Formula; Space group; Theory; Elastic constant C33 [GPa]; Elastic constant C44 [GPa]; Poisson's ratio (Hill average)
Bi4Se7Si; P-3m1; r²SCAN+rVV10; 41.07; 21.01; 0.239